| Compound | System | Functional | Remark | Result |
|---|---|---|---|---|
| symmetric tilt grain boundary on the (107) plane about the [010] axis in WSi2 (C11b structure) | - | RPBE | not checked against measurements | work of separation 2.68 J/m² |
| pair of neutral F and Ga atoms in vacuum | lowest electronic state found, the interaction energy over the bare nuclei's repulsion | scalar-relativistic r2SCAN | not checked against measurements | screening function (0.15 Å apart) 0.351; screening function (0.2 Å apart) 0.267; screening function (0.25 Å apart) 0.211; screening function (0.3 Å apart) 0.170; screening function (0.35 Å apart) 0.134; screening function (0.4 Å apart) 0.105 |